Computed values

crystal; functional; remark; result
a-Ge–Te–Se (32 at.% Ge, 47 at.% Te and 21 at.% Se); r²SCAN with HSE06's shift; a learned potential made the glass; refractive index (1550 nm) 3.758
a-InGaWOx (In:Ga:W = 52:34:14); DFT (r2SCAN); a learned potential made the glass; total dielectric constant (electronic + ionic) 13.458